Calculated properties

| Crystal | Space group | Case | Method | Remark | Result |
|---|---|---|---|---|---|
| rutile SnO2 | - | Cr atom occupying a Sn lattice site (CrSn), charge +1, spin 1/2, about D2h symmetry, nucleus: O with 3 Sn at 2.04 to 2.09 Å, 3.79 Å from the atom with the most spin, mean of 4 alike | DD-PBE0 on HSE06 geometries | the ground state is unsure | isotropic ¹⁷O hyperfine coupling a -3.28 MHz; axial ¹⁷O hyperfine coupling b (A∥ = a + 2b) -0.79 MHz; quadrupole coupling eQVzz/h of ¹⁷O 6.69 MHz; net spin on the atom (in its Voronoi cell) 0.002 electrons |
| SiH2I2* → SiHI2* + H* on the Si-terminated TaSi2(10-12) surface with 7.9 CH3O/nm² preadsorbed | - | simulation cell of 1.53 nm² in the surface plane | harmonic transition-state theory on r2SCAN+rVV10//rev-vdW-DF2 | the same calculation in rev-vdW-DF2 missed its lab check on clean surfaces' barriers; the surface itself rearranges; the layer rearranges into a lower form than its reference; an adsorbed state may be short-lived; it may split as it lands; the layer has a lower arrangement that the search missed; counts from the reactant's rearranged layer; the top may be too high, as its layer is in a higher form than the reactant's; the search may have missed a lower arrangement of the layer; may include a further rebuilding of the surface | log10 of the forward rate constant in s⁻¹ (200 °C) -3.4; log10 of the forward rate constant in s⁻¹ (300 °C) -0.6; log10 of the forward rate constant in s⁻¹ (400 °C) 1.4 |
| zinc-blende GaAs | F-43m | B on Ga's site next to a vacancy of Ga, charge 0, spin 3/2, about Cs symmetry, nucleus: As with 3 Ga at 2.45 to 2.46 Å, 4.33 Å from the atom with the most spin | hybrid DFT (HSE06) | the ground state is unsure; rough, as it's sensitive to the k-mesh | quadrupole coupling eQVzz/h of ⁷⁵As 120 MHz; field-gradient asymmetry η 0.09 |
| surface-bound HCN on aluminum-terminated NiAl(100) | - | - | rev-vdW-DF2 | - | zero-point energy change on adsorption 0.06 eV; net Bader charge on the adsorbate -2.64 e; work function change on adsorption (one adsorbate per 1.0 nm²) 0.05 eV; highest harmonic wavenumber of the adsorbate 2963 cm-1 |
| fourth transition state in the aqueous cleavage of the Si-N bond of Si(NH2)(OH)2-N(SiH3)2 (a cluster model of silicon nitride) by HF2⁻ with NH4⁺ | - | 3 further explicit waters, etchant at 1 mol/L, its parts already together, associative path; at this point: Si-N breaks | B3LYP-D4/C-PCM | - | Si-N distance (bond to the leaving group) 2.420 Å; magnitude of the imaginary frequency 99 cm-1 |
| amorphous In-Ga-O with In:Ga = 1:5 | - | O atom (bonded to 3 Ga; 3.23 Å from the defect) at an O vacancy holding one H (charge -1; as H on metal; the missing O was bonded to 3 Ga; nearest metals Ga at 1.4 Å, Ga at 1.9 Å, Ga at 2.0 Å, Ga at 3.2 Å and Ga at 3.5 Å) | DFT (r2SCAN) | not checked against measurements; a learned potential made the glass; metals trap two of the electrons, and in HSE06 such forms are almost never as stable as charge +1; without the cell's charged background, about 0.2 eV higher per unit of positive charge; with the core hole its sign may differ | initial-state O 1s binding-energy shift (relative to its element's mean in the defect-free film) 0.24 eV; initial-state O 1s binding-energy shift (relative to the same atom without the defect) 0.01 eV |
| HfO2 | Pca21 | polar orthorhombic structure, axes b < c < a, in shear on (001) along [010], other stresses relaxed | DFT-PBEsol | not checked against measurements; the crystal gives way abruptly | engineering shear strain at the peak stress 10.9 % |
| the transition state in the aqueous cleavage of the Si-N bond of Si(CH3)3-NHSiH3 (a cluster model of SiCN) by HF with H3PO4 | - | 3 further explicit waters, etchant at 1 mol/L, its parts already together, direct path with no adduct; at this point: Si-F forms, Si-N breaks and H transfer | B3LYP-D4/C-PCM | - | Si-N distance (bond to the leaving group) 1.941 Å; magnitude of the imaginary frequency 67 cm-1; Si-F distance (forming bond) 2.598 Å; angle between the forming bond and the bond to the leaving group 178 degrees |
| surface reaction SiH3CH3(a) → CH3(a) + SiH3(a) on Si-terminated CoSi2(111) with Cl preadsorbed at 9.9 atoms nm⁻² | - | simulation cell of 1.12 nm² in the surface plane | RPBE//rev-vdW-DF2 | the surface itself rearranges; the layer has a lower arrangement that the search missed; may include a further rebuilding of the surface; no saddle, and the path may rise further; the reactant is unbound in this method, so this means little | energy of the proposed path's top above the adsorbed reactant 3.45 eV |
| the reaction SiH2Cl2* → SiHCl2* + H* on Ru/Si-terminated CsCl-type RuSi(110) precovered with 6.2 CO per nm² | - | 0.97 nm² cell | rev-vdW-DF2 | - | Si-H distance in the transition state (breaking bond) 3.28 Å; magnitude of the transition state's imaginary frequency (rigid slab) 393 cm-1; net Bader charge on the adsorbate in the transition state -0.37 e; zero-point correction to the forward barrier -0.03 eV |
| diamond-cubic Ge | Fd-3m | Fe on Ge's site, at the measured lattice, charge -2, spin 2, about D2d symmetry, nucleus: Fe with 4 Ge at 2.40 Å, part of the defect and with the most spin | r2SCAN on HSE06 geometries | transition-metal guests' couplings missed their lab check; the orbital term is left out, and may be large | isotropic ⁵⁷Fe hyperfine coupling a -1.48 MHz; axial ⁵⁷Fe hyperfine coupling b (A∥ = a + 2b) -3.47 MHz |
| Cu2O | Pn-3m, #224 | Cl atom occupying an O lattice site neighboring a Cl atom occupying an O lattice site (ClO–ClO), charge state -2 | DFT (r2SCAN) | - | Bader charge of Cu (one atom 4.8 Å from the defect's centre, the higher in value of 2 sorts there) 0.58 e |